At the r2SCAN level, the (11-20) surface of Ta2VC2 [R-3m] (9.2 Å film) shows a calculated electronic band gap of 0.00 eV.

According to HISS, a (10-10)-oriented film of TaW₆ (about 10 Å thick ({541} on the underlying cubic axes), with Mo for the outermost W) has a calculated electronic band gap of 0.00 eV.